The recoil ejection of H3O from the surface of α-cristobalite SiO2(101) with 4.9 ≡Si–OH per nm² and 2.5 added HCl per nm² (non-covalently held H3O, kicked as one body along the outward surface normal, O depth 0.99 Å from the topmost atom, 1.63 nm² cell, 0 K) was studied in r2SCAN+rVV10 on r2SCAN geometries (remark: not checked against measurements; it's an ion on the surface but leaves neutral, so this includes moving an electron), where its single-point removal energy of neutral H3O with no geometry optimization equals 6.39 eV.

Within r2SCAN+rVV10 on r2SCAN geometries, the recoil ejection of SiBr from the surface of (2×1)-reconstructed Si(100) surface with one H per dimer atom, of which 3.4 per nm² are then replaced with Br (entire SiBr fragment knocked perpendicularly away from the surface, initially held by 3 Si–Si bonds with its Si atom 2.07 Å lower than the highest atom, lateral cell area 1.18 nm², 0 K) (remark: the same calculation in r2SCAN missed its lab check on differences between elements' cohesive energies) is found to have a single-point removal energy of neutral SiBr with no geometry optimization of 6.66 eV.

The recoil ejection of SiHCl from the surface of H-terminated Si0.5Ge0.5(100)-(2×1) (one H per dimer atom) after addition of 3.3 HCl per nm² (1.22 nm² cell, 0 K, initial velocity along the outward normal given to the whole SiHCl unit, which is anchored by 2 Si-Ge bonds and whose Si sits 3.49 Å below the top atom) was studied in HSE06 on r2SCAN geometries (remark: not checked against measurements), where its single-point removal energy of neutral SiHCl with no geometry optimization equals 3.93 eV.

Within r2SCAN+rVV10 on r2SCAN geometries, the recoil ejection of F from the surface of fluorinated bixbyite In2O3(111), with 10.1 F per nm² (F atom 0.39 Å below the topmost atom, with 2 F-In bonds to the surface, recoil along the outward surface normal, 1.78 nm² cell, 0 K) (remark: not checked against measurements) is found to have an energy to remove a neutral F atom to infinity without relaxation of 5.37 eV.

Within r2SCAN meta-GGA, the recoil ejection of C from the surface of 4H SiC (0001) slab with one H on every top Si atom (kick 50° from the outward normal at a random open azimuth to the C atom with 4 C-Si bonds to the surface, 2.10 Å below the highest atom, 0.98 nm² cell at 0 K) (remark: not checked against measurements) is found to have an energy to remove a neutral C atom to infinity without relaxation of 13.23 eV.

The recoil ejection of GaF from the surface of rearranged form of fluorinated β-Ga2O3(010), with terminal F and bridging F (kick along the outward normal to the group GaF as a whole with ligands that it shared with its neighbours, which has 2 Ga-O, 3 Ga-F and 1 F-Ga bonds to the surface and whose Ga lies 1.57 Å below the highest atom, 1.37 nm² cell at 0 K) was studied in PBEsol on r2SCAN geometries (remark: not checked against measurements), where its single-point removal energy of neutral GaF with no geometry optimization equals 9.96 eV.

Within PBEsol on r2SCAN geometries, the recoil ejection of H from the surface of clean Mo(110) surface after addition of 21.5 H/nm² (H recoil perpendicular to and away from the surface, outermost site, 2 H–Mo surface bonds, cell area 0.84 nm², 0 K) (remark: the same calculation in r2SCAN missed its lab check on differences between elements' cohesive energies) is found to have an energy to remove a neutral H atom to infinity without relaxation of 2.79 eV.

The recoil ejection of Cl from the surface of chlorinated rutile TiO2(110), with 2.6 terminal Cl and 2.6 bridging Cl per nm² (kick along the outward normal to the Cl atom, which has 1 Cl-Ti bond to the surface and is outermost, 1.15 nm² cell at 0 K) was studied in HSE06 on r2SCAN geometries (remark: not checked against measurements), where its energy to remove a neutral Cl atom to infinity without relaxation equals 3.73 eV.

The recoil ejection of HfCl4 from the surface of amorphous HfO2 (6.7 OH per nm²) after substitution of Cl for OH at 6.7 per nm² (collective kick of the HfCl4 unit (shared ligands in) along the surface normal, outward, 2 Hf–O and 4 Cl–Hf bonds to the surface, Hf at −2.37 Å relative to the highest atom, 1.19 nm² cell, 0 K) was studied in HSE06 on r2SCAN geometries (remark: not checked against measurements; a learned potential made the glass), where its single-point removal energy of neutral HfCl4 with no geometry optimization equals 12.84 eV.

Within r2SCAN meta-GGA, the recoil ejection of Cl from the surface of Cl-modified Ge(100) (3.1 Cl atoms/nm² added to the clean p(2×2) buckled-dimer surface) (Cl knocked outward at 0° to the surface normal, no atom higher, 1 Cl-Ge bond to the substrate, 1.28 nm² supercell at 0 K) (remark: this method missed its lab check on differences between elements' cohesive energies) is found to have an energy to remove a neutral Cl atom to infinity without relaxation of 3.57 eV.